* SrAg2Al5 (Immm): r2SCAN ρλ product along the least favorable axis 22.3 ×10⁻¹⁶ Ω m²
* TiPd9Sn2 (P4/mmm): r2SCAN ρλ product along the least favorable axis 39.9 ×10⁻¹⁶ Ω m²
* NiIrSn2 (Pmma): r2SCAN ρλ product along the least favorable axis 13.1 ×10⁻¹⁶ Ω m²
* Pt5Al3 (Pbam): r2SCAN ρλ product along the least favorable axis 26.3 ×10⁻¹⁶ Ω m²
* La3MgAl2O9 (P-3m1): r2SCAN ρλ product along the least favorable axis 50.1 ×10⁻¹⁶ Ω m², spin polarization of the current -99 %
* ZrTi2Sb (Cmcm): r2SCAN ρλ product along the least favorable axis 47.1 ×10⁻¹⁶ Ω m²
* Hf2AgIn3 (P4/mmm): r2SCAN ρλ product along the least favorable axis 19.0 ×10⁻¹⁶ Ω m²
* Y6Sc2Ag (P42/mnm): r2SCAN ρλ product along the least favorable axis 48.3 ×10⁻¹⁶ Ω m²
* Nb3V8Sn (P3m1): r2SCAN ρλ product along the least favorable axis 43.4 ×10⁻¹⁶ Ω m²
* Co2TaGa (P63/mmc): r2SCAN ρλ product along the least favorable axis 43.5 ×10⁻¹⁶ Ω m²
* La4As2PS (P2/m): r2SCAN+rVV10 ρλ product along the least favorable axis 30.9 ×10⁻¹⁶ Ω m²
* Pd13As2 (P-1): r2SCAN ρλ product along the least favorable axis 17.5 ×10⁻¹⁶ Ω m²
* Ca2PtAl4Ge2 (I4/mmm): r2SCAN ρλ product along the least favorable axis 138 ×10⁻¹⁶ Ω m²
* CrPd7Cu4 (C2/m): r2SCAN ρλ product along the least favorable axis 28.1 ×10⁻¹⁶ Ω m²
* V4InGaC2 (P-6m2): r2SCAN ρλ product along the least favorable axis 22.8 ×10⁻¹⁶ Ω m²
* SrAu5 (R32): r2SCAN ρλ product along the least favorable axis 24.0 ×10⁻¹⁶ Ω m²